crystal & symmetry & case & theory & ionization energy [eV] \\
\hline
AgAsS(1 0 1) & Pnma, no. 62 & S termination above Ag, from the bulk band edges & HSE & 5.04 \\
K2NaAlP2 & Ibam & (010) surface, ending in K over P, from the bulk band edges & HSE & 2.20 \\